Calculated properties

Task: estimate the result of a mean-field microkinetic model on rev-vdW-DF2 (worse than guessing on published processes) for thermal ALD of NiAl on Al-terminated NiAl(100) from Ni(tmeda)Cl2, then Al(CH3)2Cl, then H2 (doses: 10 Pa for 2 s then 100 Pa for 10 s then 100 Pa for 10 s, with 5 s purges, tmeda: tetramethylethylenediamine) (remark: this model missed its lab check; growth from the precursor alone may be false; the precursor already loosens a ligand as it lands; the model has no sink for the precursor's carbon, so any that stays limits growth; saturation is unsure, as dense layers rebuild the surface; self-limited growth, with solid C favoured).
Answer: net Al deposition per ALD cycle at 300 °C 1.9 atoms/nm² and net Ni deposition per ALD cycle at 300 °C 1.9 atoms/nm²